Computed values

- W₁₁V₅ in P4/mmm, Va_V× defect (site 1 of 3), 32-site supercell, μ_V at the V-rich limit: DFT-HSE06 (remark: doubtful: it includes the strain energy of another functional's geometry) formation enthalpy 4.94 eV